DFT results

* GeIrO4 (P2/m, #10): DFT (r2SCAN) calculated density 7.75 g/cm³, cohesion energy 4.89 eV/atom
* OsRuTe4 (P212121, #19): r²SCAN+rVV10 magnetization M 0.00 μB/atom
* Ag16MnAl7SiB7O32 (P1): DFT (r2SCAN) calculated E_gap 0.00 eV
* Zr3C2Bi2 (P-3m1, #164): DFT (r2SCAN) calculated density 8.18 g/cm³, cohesion energy 6.05 eV/atom, density of states at the Fermi energy 0.233 per eV per atom
* IrBa3C (Pmmm, #47): DFT (r2SCAN) (remark: the magnetic order is undecided) magnetization M 0.21 μB/atom
* Zn4Ir6CsAs2 (P4/mmm, #123): DFT (r2SCAN) formation energy -0.26 eV/atom
* (332) Bi4In3Rh3 surface (Im-3m, #229): r²SCAN+rVV10 specific surface energy 0.69 J m⁻²
* Sn2CaTe3 (I4/mmm, #139): DFT (r2SCAN) formation energy -0.81 eV/atom